Li3AlTeO6 (space group C2, monoclinic) / r2SCAN / first-step Li extraction capacity 99 mAh/g / gravimetric lithium storage capacity in the initial reduction step 59 mAh/g